{"compound": "NbVO5", "space_group": "Cm", "system": "tin dopant on a niobium site, substitution level 1/4", "method": "r²SCAN", "lattice constant a [Å]": 12.47, "lattice constant b [Å]": 3.731, "lattice constant c [Å]": 3.925, "mean distance from the doped site to its 6 nearest neighbours [Å]": 2.038, "change in volume per atom [%]": -0.514}